Calculated properties

compound  space group  system  functional  remark  Pd-rich equilibrium activation enthalpy of diffusion via V_Pd, with its most stable site as the zero of energy [eV]  Si-rich equilibrium activation enthalpy of diffusion via V_Pd, with its most stable site as the zero of energy [eV]
Pd₂Si  P6̄2m  In impurity, element-rich limits at μi = μi(pure element) or where a vacancy formation energy reaches zero, other compounds neglected  optB86b-vdW on r2SCAN geometries  the same calculation in r2SCAN missed its lab check; this route is in doubt  5.35  1.67